Calculated properties

Task: estimate the r2SCAN+rVV10 result for Mg<sub>2</sub>Zn<sub>3</sub>SeS<sub>4</sub> (#119) (remark: no self-trapped carrier was found).
Answer: self-trapped hole (STH) binding energy 0.00 eV

Q: What does r²SCAN give for Ag<sub>2</sub>CuSbTe<sub>4</sub> (#121)?
A: The net magnetic moment μ is 0.00 Bohr magnetons per atom.